Calculated properties

formula	method	remark	reaction energy relative to isolated adsorbed species, without coadsorbate interactions [eV]
the reaction CHCHCHCHCCH* + O* → CHCCHCHCCH* + OH* on W(110)	rev-vdW-DF2	not checked against measurements	0.19